r²SCAN run on BaAu3Ga2 [P6/mmm], fixed BaPd3Ga2 cell finished: density of states within about 0.2 eV of the Fermi energy = 0.460 states/eV per atom, direction-averaged Drude plasma frequency = 5.600 eV, Drude plasma frequency for light polarized in the basal plane = 4.224 eV, c-axis Drude plasma frequency = 7.642 eV, ⟨ρλ⟩ (orientational average) = 13.05 10⁻¹⁶ Ω m², ρ_0λ within the basal plane = 17.28 10⁻¹⁶ Ω m²
r²SCAN+SOC run on TiTaCo2Si2 [Amm2], biaxial ε_∥ = -3.6%, (010) plane finished: mean atomic volume = 12.8 Å3/atom